First-principles data

crystal; symmetry; case; theory; remark; result
aqueous [Cu(NH2OH)(OH)]; -; "linear, singlet, ligand bound by 1 amine N, protonated at O on N; ligand, in any protonation state: hydroxylamine"; B3LYP-D4/C-PCM with no outer waters; -; "bond length r(O-H) at the H bearing the most positive charge 0.971 Å; ZPVE 143.5 kJ mol⁻¹; coordination number of copper 2"
gaseous RuMeCl2⁻; -; triplet, anion of: dichloro(methyl)ruthenium; ωB97X-D3(BJ); -; "E_ZPE 1.010 eV; ω_min (harmonic) 81 cm-1; harmonic wavenumber of the highest-frequency mode 3113 cm-1"
otherwise H-passivated (110) surface of Si; -; "band of the Si-Si stretch of SiH2 bonded to two Si (mixed with the Si-Si stretch of SiH3 bonded to Si; motion of the slab's own bonds; one mode per cell) at the reacting site before the step Si2H5* → SiH* + SiH4(g) (at two bonded surface atoms (Si-Si2H5 and Si-H)), 1.3 nm² surface cell"; PBEsol; -; mean length of the bonds involved in the stretch 2.352 Å
Li-Ga co-doped wurtzite ZnO with 25% Li and 25% Ga on the cation sites; -; cell and ions relaxed to zero stress, single Zn₂₄Li₁₂Ga₁₂O₄₈ SQS cell; LDA; not checked against measurements; "lattice parameter a 3.151 Å; c-axis lattice parameter 5.055 Å"
SnO₂ (tetragonal, P42/mnm) with 4.17% Bi occupancy of the Sn site (1.1×10²¹ cm⁻³); -; regularly spaced neutral dopants, constrained to the pristine r2SCAN cell, no SO coupling; HSE06 on r²SCAN geometries; "not checked against measurements; the conduction band edge is ill-defined"; "energy change from undoped to doped crystal for the lowest majority-spin sublevel of the conduction band minimum -1.325 eV; spectral weight of the lowest majority-spin level of the split conduction band minimum 44 %; doping-induced shift of the second-lowest majority-spin CBM sublevel 0.673 eV; spectral weight of the second-lowest level into which the conduction band edge splits (majority spin) 55 %"
N₂H₄* on Ru(101̄1); -; -; r²SCAN+rVV10//rev-vdW-DF2; the same calculation in rev-vdW-DF2 missed its lab check; "adsorption energy ΔE_ads (exothermic negative) -2.01 eV; E_f (vs. NH₃(g), H₂(g)) 0.04 eV"
gas-phase reaction CoCl2 + H2 → CoHCl + HCl; -; -; transition-state theory on CCSD(T)//PBE0-D3(BJ); "not checked against measurements; the saddle lies below the separated products; the program warned about an electronic state; oxidative addition wasn't searched"; "log10 k_eff (s⁻¹) per molecule at 100 Pa co-reactant pressure and 200 °C -9.2; log10 k_eff (s⁻¹) per molecule at 100 Pa co-reactant pressure and 300 °C -6.6; log10 k_eff (s⁻¹) per molecule at 100 Pa co-reactant pressure and 400 °C -4.8"
interstitial proton bonded to nitrogen at a (101̄0)-oriented 180° domain wall of wurtzite AlN; -; IDB* zigzag inversion boundary, net charge +1 on the defect, defect density on the wall 1 per 185 Å²; r²SCAN+rVV10; -; "minimum H bond length at the lowest-energy domain-wall site 1.02 Å; Bader charge on H at the lowest-energy domain-wall site 0.27 e; distance from H to its nearest bonded neighbor in the preferred domain 1.01 Å; Bader charge on H in the energetically favored domain 0.23 e"
gas-phase reaction Cr(C6H6)(CO)3 → Cr(C6H6)(CO)2 + CO; -; -; r²SCAN-D4//PBE0-D3(BJ); "this method missed its lab check; a ground state's spin is unsure"; bond dissociation enthalpy at 298 K 223.2 kJ mol⁻¹
P42/nmc-phase ZrO₂ (tetragonal); -; coherent with the (101) plane of the polar phase at +3% biaxial strain, in its own most stable orientation; r²SCAN+rVV10; "not checked against measurements; the tetragonal cell is distorted, and is tetragonal only on average"; calculated E_gap 4.56 eV
wurtzite Al0.67Sc0.33N with Zn on 8.33% of the cation sites and Ti on 8.33% of the cation sites; -; stress-free, one quasi-random Al24Sc16Ti4Zn4N48 cell, single domain; r²SCAN+rVV10; "this method missed its lab check; uncertain, as one strain is very soft; functionals disagree widely"; d33 41.4 pm/V
TiAl; P4/mmm; antisite disorder, long-range order parameter 0.49, where 1 is ordered and 0 random, atoms at rest, averaged over directions; r²SCAN + Kubo-Greenwood on PBEsol geometries; not checked against measurements; residual resistivity ρ0 157 uOhm cm
Cu (111), bare; -; "reaction Hf(NMe2)4 → C8H23HfN4* + H* (by C-H scission; Hf(NMe2)4 = tetrakis(dimethylamido)hafnium) at a full inhibitor layer of pyrrole (bound by pyrrole → C4H4N* + ½ H2; 4.0 per nm²), supercell area 1.48 nm², p_gas = 10 Pa"; transition-state theory on rev-vdW-DF2//r²SCAN+rVV10; "not checked against measurements; assumes that the H is carried off; the inhibitors move aside, over an unknown barrier; with estimated vibrations"; "log10 of net reaction events per site per second at 150 °C, disregarding competing reactions -8.9; log10 of net reaction events per site per second at 250 °C, disregarding competing reactions -8.2; log10 of net reaction events per site per second at 350 °C, disregarding competing reactions -7.8"
hcp Ru(0001) / 7 atomic planes of bcc Mo(110) / hcp Ru(0001) junction; -; stack listed bottom to top, 15:14:15 surface unit cells, maximum strain 1.8%, twist between close-packed rows of successive crystals 11° then 11°; LAK + Landauer transport; "the same calculation in r2SCAN missed its lab check on sharp joins of pure metals; an idealized interface"; "areal resistance 1.60 fΩ m²; electron reflection coefficient R (mean) 72.8 %; ballistic Landauer conductance per unit area 0.4567 ×10¹⁵ S/m²"
alpha-quartz silicon dioxide; -; pair made of a hafnium-on-silicon substitution and hydrogen in an interstitial position, charge +1, C1 symmetry, local vibrational mode: the only one found about its light atoms, mainly a stretch of O-H; r2SCAN; "further local modes may be missing; rough, as the stretch pulls hard on its neighbours"; "Δω_harm (H→D at the defect) -879.7 cm-1; harmonic isotopic frequency ratio ω_H/ωD (D substituted for the H atom of the defect) 1.371; harmonic isotopic shift on replacing ¹⁶O with ¹⁸O at a site 0.99 Å from the defect's H -10.9 cm-1"
clean CoSi₂(111) terminated by a Si-Co-Si trilayer; -; "reaction SiMe3(NMe2) → C5H14NSi* + H* (by C-H scission; SiMe3(NMe2) = (dimethylamino)trimethylsilane), surface cell area 1.10 nm²"; r²SCAN+rVV10; not checked against measurements; reaction energy from the separated reactants to the adsorbed products -1.03 eV